DFT results

1. Ti6Ni7Al16 (space group Fm-3m), neutral Ni-site vacancy (V_Ni) (site 2 of 2), simulation box of 29 atoms: v2-sregTM density of states within about 0.4 eV of the Fermi level 0.445 states/eV per atom